First-principles data

Sr4PdIn in C2/c; DFT (r2SCAN); absolute value of eQV_zz/h at the indium nucleus 205 MHz; highest nuclear quadrupole resonance frequency of indium 33.8 MHz
Ca2Pd6Sn in C2/m, Mössbauer signal from 119Sn nuclei; DFT (r2SCAN); chemical isomer shift of tin relative to SnO2 or CaSnO3 1.65 mm/s; Mössbauer quadrupole splitting of tin 1.27 mm/s; principal component of the electric field gradient at the tin site -15.3 ×10²¹ V/m²; η of the EFG at Sn 0.13